When SrRhAs2 (Imm2) is calculated with r²SCAN, the ⟨V_Bader⟩(Sr) is 18.9 Å3, the ⟨V_Bader⟩(Rh) is 18.2 Å3 and the ⟨V_Bader⟩(As) is 25.9 Å3.
When RbAcSiTe4 (P21/m) is calculated with r2SCAN+rVV10, the ⟨V_Bader⟩(Rb) is 30.2 Å3, the ⟨V_Bader⟩(Ac) is 27.5 Å3, the ⟨V_Bader⟩(Si) is 15.0 Å3 and the ⟨V_Bader⟩(Te) is 47.8 Å3.